First-principles data

We ran rev-vdW-DF2 on CCHCHC(C)O* dissociation into CHCHC* and CCO* on Rh(211) (remark: not checked against measurements) and found that its reaction energy (each species adsorbed separately) is -0.04 eV. We ran rev-vdW-DF2//r²SCAN+rVV10 on the reaction [C6H6N]* + AlMe2(OiPr) → Me* + [C6H6N]AlMe(OiPr) (AlMe2(OiPr) = isopropoxodimethylaluminium) at a full inhibitor layer of aniline (bound by aniline + OH* → C6H6N* + H2O; 4.5 per nm²) on a-Al2O3 (7.2 OH/nm²) (1.11 nm² surface unit cell) (remark: not checked against measurements; one patch of a glass that a learned potential made; the slab has a lower form) and found that its reaction energy (from the separated reactants to the adsorbed products) is -0.19 eV and its reaction energy (from the separated reactants to the separated products) is 0.54 eV. When the reaction TiI* → Ti* + I* on Al-terminated Al3Ti(110) is calculated with optB88-vdW//rev-vdW-DF2 (remark: this method puts whole depositions too far uphill), the reaction energy (each species adsorbed separately) is 0.76 eV. We ran RPBE//rev-vdW-DF2 on the reaction Ni(Me-amd)2* + H* → Ni(Me-amd)* + HMe-amd* on Al/Ni-terminated NiAl(110) (HMe-amd: N,N'-dimethylacetamidine, Me-amd: N,N'-dimethylacetamidinate) (remark: this method puts whole depositions too far uphill) and found that its reaction energy (each species adsorbed separately) is 0.22 eV. When the reaction P=O + H2O → P(OH)-OH of one molecule with one P=O bond in P-doped amorphous SiO2 (PSG) with eight Si atoms for every P atom (simulation cell Si32P4O74) (at one 1.45 Å bond picked for a low transition state and for a low product, with the attacked P bonded to 4 O, and the double bond's O to 1 P) is calculated with rev-vdW-DF2 on r²SCAN+rVV10 geometries (remark: the same calculation in r2SCAN+rVV10 missed its lab check on reaction energies; the glass is a bond-switching model), the reaction energy (from the free gas and the empty glass, negative if favourable) is -0.08 eV. We ran RPBE//r²SCAN+rVV10 on the etch step (*Si)2SiBr2 + Br(g) → (*Si)SiBr3 + *Si• (Br• breaking the Si-Si back bond; once the site has reacted with 1 HBr) on Si(111) capped by a monolayer of H, one on each topmost Si (surface unit cell of 1.15 nm²) (remark: not checked against measurements; the path was followed in a higher electronic state; without the halogen atom's spin-orbit coupling) and found that its reaction energy (from the separated reactants to the product) is -0.74 eV. We ran r²SCAN+rVV10//rev-vdW-DF2 on the reaction AlH(Cp)* → AlH* + (Cp)* on Al/Ir-terminated IrAl(110) (remark: this method puts whole depositions too far uphill) and found that its reaction energy (each species adsorbed separately) is 0.32 eV. We ran r²SCAN+rVV10//rev-vdW-DF2 on the reaction Ru(Me-amd)2(CO)2* → Ru(Me-amd)2(CO)* + CO* on Ru(0001) (Me-amd: N,N'-dimethylacetamidinate) (remark: this method puts whole depositions too far uphill) and found that its reaction energy (each species adsorbed separately) is -1.48 eV. We ran RPBE//rev-vdW-DF2 on the reaction Al(CH3)2Cl* → Al(CH3)2* + Cl* on Al-terminated θ-CuAl2(001) precovered with 6.8 CH3 per nm² (1.46 nm² surface supercell) (remark: this method puts whole depositions too far uphill; the surface itself rearranges; the layer rearranges into a higher form than its reference, and a lower one may exist) and found that its reaction energy (each species adsorbed separately) is 1.56 eV. When the surface reaction CH2CHCH2* → CH2CHCH* + H* on the Ni-terminated δ-Ni2Si(100) surface (axes b < a < c) is calculated with optB88-vdW//rev-vdW-DF2 (remark: not checked against measurements), the reaction energy (each species adsorbed separately) is 0.70 eV. When the reaction NH* + O* → OH* + N* on Cu(111) is calculated with rev-vdW-DF2 (remark: not checked against measurements), the reaction energy (each species adsorbed separately) is 0.68 eV. We ran optB88-vdW//rev-vdW-DF2 on the reaction AlH(N(CH3)2)2* → Al(N(CH3)2)2* + H* on Al-terminated γ-TiAl(110) (remark: this method puts whole depositions too far uphill) and found that its reaction energy (each species adsorbed separately) is -0.31 eV. We ran RPBE//rev-vdW-DF2 on the reaction CNH2* → CNH* + H* on Si-terminated tetragonal MoSi2(112) (remark: not checked against measurements) and found that its reaction energy (each species adsorbed separately) is 0.02 eV. When the reaction Zn(C2H5)F* → Zn(C2H5)* + F* on Ir(111) is calculated with optB88-vdW//rev-vdW-DF2 (remark: this method puts whole depositions too far uphill), the reaction energy (each species adsorbed separately) is 0.21 eV. When the reaction Co(tmeda)Cl* → CoCl* + tmeda* on Co/Si-terminated CoSi(100) (tmeda: tetramethylethylenediamine) is calculated with r²SCAN+rVV10//rev-vdW-DF2 (remark: this method puts whole depositions too far uphill; the energy of spin polarization is rev-vdW-DF2's; the slab's lower magnetic state isn't used), the reaction energy (each species adsorbed separately) is 0.17 eV. When the reaction P-O + NH3 → P-NH2 + H-O of one molecule with one P-O bond in borophosphosilicate glass with three B and two P to 14 Si (modelled as Si28B6P4O75) (lowest found in a search over such bonds) is calculated with rev-vdW-DF2 on r²SCAN+rVV10 geometries (remark: the same calculation in r2SCAN+rVV10 missed its lab check on reaction energies; the glass is a bond-switching model), the reaction energy (from the free gas and the empty glass, negative if favourable) is -0.57 eV. We ran r²SCAN+rVV10 on the etch step *OH + *OH → *O + H2O(g) (H2O forming from OH and a neighbouring OH; once the site has reacted with 2 HCl) on amorphous HfO2 with an unpassivated surface (surface unit cell of 1.19 nm²) (remark: not checked against measurements; one patch of a glass that a learned potential made; the initial surface may have a lower form) and found that its reaction energy (to the separated products) is 2.15 eV and its reaction energy (to the adsorbed products, before desorption) is 0.83 eV. When the decomposition of surface-bound SiH2Cl to surface-bound SiH2 and chlorine adatom on Mo(110) is calculated with RPBE//rev-vdW-DF2 (remark: not checked against measurements), the reaction energy (each species adsorbed separately) is -0.71 eV. We ran RPBE//rev-vdW-DF2 on SiH2Br* → SiHBr* + H* on Si-terminated TiSi(210) (b < c < a) (remark: not checked against measurements) and found that its reaction energy (each species adsorbed separately) is 0.21 eV. When the reaction WH2(Cp)* → WH(Cp)* + H* on W(110) is calculated with rev-vdW-DF2 (remark: this method puts whole depositions too far uphill), the reaction energy (each species adsorbed separately) is -0.16 eV. When the fragmentation of adsorbed SiI3N(CH3)2 into N(CH3)2 and SiI3 adspecies on Si-terminated TiSi2(111), Strukturbericht C54 is calculated with rev-vdW-DF2 (remark: not checked against measurements), the reaction energy (each species adsorbed separately) is -0.89 eV. We ran rev-vdW-DF2//r²SCAN+rVV10 on the reaction MoCl5 → MoCl4* + Cl* at a full inhibitor layer of acetic acid (bound by AcOH → C2H3O2* + ½ H2; 5.6 per nm²) on bare TiN(100) slab (1.78 nm² surface unit cell) (remark: not checked against measurements; a product has no bond to the surface, and might desorb; its electronic state is in doubt) and found that its reaction energy (from the separated reactants to the adsorbed products) is 0.50 eV. When scission of surface-bound AlH(CH3) into surface-bound AlH and CH3 on the Al/Sc termination of Al3Sc(111) is calculated with rev-vdW-DF2 (remark: this method puts whole depositions too far uphill), the reaction energy (each species adsorbed separately) is 0.48 eV. We ran HSE06-D3(BJ)//r²SCAN+rVV10 on the reaction [C4H9O3P]H* + MoO2Cl2 → [C4H9O3P]MoO2Cl* + HCl at a full inhibitor layer of butylphosphonic acid (bound by BuPO3H2 + OH* → PC4H10O3* + H2O; 3.4 per nm²) on amorphous SiO2 with 4.1 OH per nm² (1.45 nm² cell) (remark: not checked against measurements; a chelated product may be lower; one patch of a glass that a learned potential made; the slab has a lower form) and found that its reaction energy (from the separated reactants to the adsorbed products) is -0.46 eV and its reaction energy (from the separated reactants to the separated products) is -0.39 eV. When SiO(a) → O(a) + Si(a) on the NbSi2(10-12) surface terminated by Si is calculated with optB88-vdW//rev-vdW-DF2 (remark: not checked against measurements; the surface itself rearranges), the reaction energy (each species adsorbed separately) is -0.44 eV. We ran rev-vdW-DF2 on r²SCAN+rVV10 geometries on the reaction Si-CH3 + HCl → Si-Cl + CH4 of one molecule with one Si-CH3 bond in organosilicate glass (SiCOH) with one methyl group to each Si (modelled as Si22C22O33H66) (at one 1.85 Å bond picked for a low transition state, with the attacked Si bonded to 2 O and 2 C, and the leaving C to 3 H and 1 Si at angles of 111°, 111° and 113° to the bond) (remark: the same calculation in r2SCAN+rVV10 missed its lab check on reaction energies; the glass is a bond-switching model) and found that its reaction energy (from the free gas and the empty glass, with the by-product removed to the gas, negative if favourable) is -1.09 eV. When the elementary step cyclo[C(CH2CH3)(SiCl)CHCHCHCH]* → C5H4Et* + SiCl* on the NiSi(111) surface terminated by both nickel and silicon is calculated with rev-vdW-DF2 (remark: not checked against measurements; the surface itself rearranges), the reaction energy (each species adsorbed separately) is -0.87 eV. We ran RPBE//rev-vdW-DF2 on the reaction ScCpCl* → Sc(Cp)* + Cl* on Sc/Si-terminated ScSi(010) (axes c < a < b) (remark: this method puts whole depositions too far uphill; the program warned about an electronic state) and found that its reaction energy (each species adsorbed separately) is 0.68 eV. We ran rev-vdW-DF2 on r²SCAN+rVV10 geometries on the reaction Ta-N + H2O → Ta-OH + H-N of one molecule with one Ta-N bond in amorphous phase of Ta3N5 (for a single typical 2.09 Å bond, target Ta 5-fold coordinated by N, leaving N 4-fold by Ta at 97°, 99° and 148° to the bond) (remark: the same calculation in r2SCAN+rVV10 missed its lab check on reaction energies; a learned potential made the glass; other bonds change too; the search is unsure in glasses with a metal; the attacked bond doesn't fully break) and found that its reaction energy (from the free gas and the empty glass, negative if favourable) is 0.15 eV. When the reaction of Al(N(CH3)2)2* with TaF5* to form Al(N(CH3)2)2F* and TaF4* on Al-terminated Al3Ta(110) is calculated with rev-vdW-DF2 (remark: this method puts whole depositions too far uphill), the reaction energy (each species adsorbed separately) is -0.90 eV. We ran rev-vdW-DF2//r²SCAN+rVV10 on the etch step (*N)2(*NH)Si(NH2) + HF(g) → (*N)2(*NH)SiF + NH3(g) (HF replacing NH2) on amorphous Si3N4 with 4.3 NH2 and 4.3 NH per nm² (at the Si that starts bonded to N at 1.71, N at 1.71, N at 1.81 and N at 1.85 Å, whose 1.71 Å bond breaks, 1.16 nm² cell) (remark: not checked against measurements; its edge-sharing tetrahedra may be unusually reactive; one patch of a glass that a learned potential made; one site of one small amorphous model; other bonds change too; the surface is metastable, as it has a lower form) and found that its reaction energy (from the separated reactants to the separated products) is -0.88 eV, its reaction energy (from the separated reactants to the adsorbed products, before desorption) is -1.46 eV and its desorption energy of the gaseous product is 0.58 eV. We ran r²SCAN+rVV10 on the reaction HfCp(OMe)3 → Hf(C5H5)(OMe)2* + OMe* (HfCp(OMe)3 = (cyclopentadienyl)trimethoxohafnium) on wurtzite CoO(0001) with 5.7 bridging OH per nm² (a model of cobalt's native oxide) (1.40 nm² cell) (remark: not checked against measurements; other bonds change too) and found that its reaction energy (from the separated reactants to the adsorbed products, with the surface annealed) is -2.26 eV.